Computed values

formula; system; method; remark; initial-state O 1s binding energy relative to the average for oxygen in the defect-free film [eV]; initial-state contribution to the O 1s binding energy shift, referenced to the same atom with no defect present [eV]
InGaZnO4 in the amorphous phase; "O atom (bonded to 1 In, 1 Ga and 2 Zn; 3.07 Å from the defect) at interstitial H (charge -1; as H on metal; nearest metals In at 1.9 Å, Ga at 2.0 Å, Zn at 2.6 Å, Ga at 3.1 Å and Zn at 3.4 Å)"; DFT-r2SCAN; "not checked against measurements; a learned potential made the glass; usually not the lowest form at this charge; without the cell's charged background, about 0.2 eV higher per unit of positive charge; with the core hole its sign may differ"; -0.08; -0.02